DFT results

ωB97X-D3(BJ) predicts that the transition state for the gas-phase ligand-exchange reaction CuCl + Al(C2H5)3 → Cu(C2H5) + Al(C2H5)2Cl (step 2 of the 2-step singlet mechanism) has an absolute frequency of the imaginary mode of 34 1/cm, a bond length d_Cu–Al of the additional bond between the two reacting species of 2.37 angstrom, a Mayer bond order for the additional inter-reactant Cu-Al bond of 0.18, a r(Cu-C) for the shorter additional inter-reactant bond of 2.24 angstrom, a Mayer BO (Cu-C, shorter additional reactant–reactant bond) of 0.31 and a Cu···C separation in the longer of the additional bonds joining the reactants of 2.43 angstrom.

ωB97X-D3(BJ) gives the transition state of the gas-phase oxidative addition Rh(Me-amd)(CO)2 + NH3 → RhH(Me-amd)(NH2)(CO)2 (singlet path; Me-amd: N,N'-dimethylacetamidinate) an absolute frequency of the imaginary mode of 1208 1/cm and a net charge of the first reactant fragment from Hirshfeld population analysis of 0.13 e.

ωB97X-D3(BJ) predicts that the transition state of the gas-phase reaction Mo(CO)5 + Si(NH2)(OSiH3)3 → MoH(NHSi(OSiH3)3)(CO)5 (singlet path; second reactant: a molecular model of an amino group on oxide; surface modeled: silicon oxynitride) has an absolute frequency of the imaginary mode of 1086 1/cm, a bond length d_C–H of the additional bond between the two reacting species of 1.70 angstrom, a Mayer bond order for the additional inter-reactant C-H bond of 0.20 and a net charge of the first reactant fragment from Hirshfeld population analysis of 0.27 e.

ωB97X-D3(BJ) gives the TS for gas-phase protolytic ligand exchange between NbCl5 and (CH3)3CNH2 forming Nb((CH3)3CNH)Cl4 with release of HCl (singlet PES) an absolute frequency of the imaginary mode of 458 1/cm and a net charge of the first reactant fragment from Hirshfeld population analysis of -0.03 e.